DFT results

Crystal, Symmetry, Case, Theory, Remark, Result
ZrSn2O6, P-31m, -, r²SCAN, -, atomic volume 12.2 Å³ per atom
Ba₂CoFe₂O₇, P4̄2₁m, -, r²SCAN+U, -, magnetization allowing for noncollinear spins 0.17 T; m_net per magnetic atom (spins free to rotate) 0.97 μB
TaVGe2, P21, no spin, r²SCAN, -, calculated density 10.08 g/cm³; cohesive energy E_c 5.36 eV/atom; DOS(E_F) 0.392 per eV per atom
Fe₈Sn, R3̄, -, r²SCAN, -, shear modulus 65 GPa; Young's modulus of elasticity 172 GPa
SrGe₄, P2₁/m, -, r²SCAN+rVV10, -, atomic volume 25.0 Å³ per atom
Ti3Mn2H2, I4/mmm, -, GGA-PBEsol, -, calculated density 5.88 g/cm³; signed distance to the hull of all other phases (positive above) 39 meV atom⁻¹; DOS(E_F) 0.78 per eV per atom
MoRe₃C₂, P6̄m2, -, r²SCAN, -, atomic volume 11.7 Å³ per atom
ZnGaAlO4, C2/m, -, r²SCAN, -, atomic volume 9.9 Å³ per atom
Sc₄ZrN₂, R3m, -, r²SCAN, -, net spin moment 0.09 μB/atom
BaCa₂LaMnFeNb₂O₁₂ (111) surface, Cc, -, r²SCAN, -, surface formation energy 1.04 J m⁻²
Ba₃NiTe₄, Cmcm, -, r²SCAN, -, E_f -1.60 eV/atom
MnNbN, P4/nmm, "element: N, hole: whole", "r²SCAN, with a whole hole", may be 1 to 2 eV off in a magnet with no gap, "N K-edge E_0 (first inflection, FCH) 397.7 eV; position of the first N K-edge XANES peak (full core hole) 399.4 eV; energy of the strongest N K-edge peak (full core hole) 399.4 eV"